Calculated properties

monoclinic ordered Sr0.5Ca0.5N2 (C2); PBEsol; B0: 70 GPa
cubic RhFeNb6 (Pm-3); PBEsol; Poisson's ratio from the Hill-averaged bulk and shear moduli: 0.322; polycrystalline longitudinal sound velocity: 6.029 km/s; polycrystalline transverse sound velocity: 3.089 km/s; ΘD (elastic): 407.1 K
monoclinic ordered Ba0.5Ca0.5CoO4 (C2); CHGNet 0.3.0 (machine-learned potential); average volume per atom: 13.7 Å3/atom
tetragonal CoIr3 (I4/mmm), -1% axial strain in the [001] direction; r2SCAN (remark: doubtful); M_orb for the most magnetic atomic species: 0.038 μ_B; E(ε) − E(0): 1.606 meV/atom; axial stress under uniaxial loading (tensile positive): -3.834 GPa
monoclinic PtPdTi10 (C2/m); PBEsol; average volume per atom: 15.9 Å3/atom
rhombohedral Zn2ScSbO6 (R3); r2SCAN; hole conductivity effective mass (directional harmonic mean): 3.371 m₀
tetragonal Zn2AuMgGe (I4mm); r2SCAN; minimum optical phonon frequency ω_min at the Γ point (imaginary modes negative): 70.66 1/cm
Mg2LaInSi (I4mm); PET-MAD-S 1.6 (machine-learned potential); minimum optical phonon frequency ω_min at the Γ point (imaginary modes negative): 104.6 1/cm
cubic ZnCoIrTa (F-43m); rMS-RPBEl; formation enthalpy: -0.42 eV atom⁻¹
La2TeS (R-3m); HISS; theoretical VBM–CBM gap: 0.00 eV
AsSe (P21/c), +2% uniaxial strain along [010], other dimensions held; r2SCAN+D3(BJ); average nearest-neighbour interatomic distance: 2.385 Å; shortest As–X distance (X in the first shell): 2.380 Å; largest As–ligand distance in the first coordination shell: 2.591 Å
tetragonal CuPt12Re3 (P4/mmm), +4.5% shear, axes [001] and [100]; r2SCAN; average nearest-neighbour interatomic distance: 2.693 Å; shortest Pt–X distance (X in the first shell): 2.671 Å; largest Pt–ligand distance in the first coordination shell: 2.910 Å
oxammite (C2H10N2O5), 4 GPa; LAK; theoretical lowest direct bandgap: 3.715 eV
CsCl-type lanthanum antimonide (Pm-3m); HSE06; theoretical VBM–CBM gap: 0.00 eV [experiment: LaSb (NaCl type, Fm-3m): band gap 0 eV (a metal, no gap)]
tetragonal Y2SiCrO8 (I-4); PBEsol; average volume per atom: 11.2 Å3/atom
hexagonal AlTaHf (P63/mmc); vdW-DF (remark: without LO-TO splitting); highest optical phonon frequency at Γ: 327 1/cm
monoclinic TaVS4 (P2/c); PBEsol; B0: 90 GPa
InYAl2N4 (P3m1), +1.5% biaxial strain in the (0001) plane; PBEsol; total (electronic + ionic) dielectric constant: 12.2
C10H24N2NiO6 (C2); r2SCAN+rVV10; maximum atom-resolved spin moment: 1.688 μ_B
TaP (I41md), +1.6% uniaxial strain along [110]; r2SCAN; average volume per atom: 15.9 Å3/atom
K3NaNb4O12 (Im-3m), -3.6% biaxial strain in the (111) plane, other dimensions held; HSE06; theoretical VBM–CBM gap: 2.98 eV
monoclinic InLaRb2O4 (P2/m); HSE06; theoretical lowest direct bandgap: 3.602 eV; hole conductivity effective mass (directional harmonic mean): 1.443 m₀
tetragonal AuCs5O2Te (P4/mmm), ε = +1.5% along [001], all other strain components zero; SevenNet-l3i5 (machine-learned potential); E(ε) − E(0): 0.901 meV/atom; axial stress under uniaxial loading (tensile positive): 0.457 GPa
rhombohedral Hg3Zn4Se3Te4 (R3m), -2% (0001) biaxial strain; r2SCAN; E(ε) − E(0): 6.298 meV/atom; mean in-plane stress σ∥ (positive = tensile): -1.757 GPa